- 4H-SiC, F_C-Ge_Si, 4H polytype, charge 0, spin 1/2, on the hexagonal site of Si and the quasi-cubic site of C, about C1 symmetry, nucleus: Si with 4 C at 1.86 to 1.89 Å, 3.33 Å from the atom with the most spin: PBEsol on HSE06 geometries (remark: the isotropic part lacks core polarization) A_iso(²⁹Si) -38.6 MHz, ²⁹Si anisotropic HFCC A_aniso (A∥ = A_iso + 2A_aniso) -3.23 MHz